Simulation summary

r2SCAN-D4//ωB97X-D3(BJ) run on gas-phase dissociative electron attachment e⁻ + SiCpH2 → SiH2 + Cp⁻ (remark: not checked against measurements) finished: thermochemical threshold at 0 K = 0.56 eV
ωB97M-V//ωB97X-D3(BJ) run on gas-phase dissociative ionization e⁻ + HfH(NMe2) → HfH + NMe2⁺ + 2 e⁻ (remark: not checked against measurements; the spin-orbit correction may lower a closed shell slightly too much; a ground state's spin is unsure; the ion is taken intact, though it has a lower isomer) finished: thermochemical threshold at 0 K = 12.83 eV